First-principles data

hybrid DFT (HSE06) run on As vacancy near the pseudomorphic Al0.25Ga0.75As/GaAs(001) interface, 0.7 Å deep in GaAs, measured from interface 1, 4-fold coordinated by Ga (remark: one site in one model; the defect moves or rebonds away from this site; this method missed its lab check) finished: isotropic part of the 69Ga hyperfine tensor at the atom with the largest spin, charge state -2 = -156.6 MHz
hybrid DFT (HSE06) run on V_N–S complex near the SiO2/polar GaN interface, Ga-face GaN(0001)/SiO2, interface no. 1, 1.3 Å on the GaN side (remark: one site in one model; this method missed its lab check) finished: isotropic part of the 69Ga hyperfine tensor at the atom with the largest spin, charge state 0 = 4554.2 MHz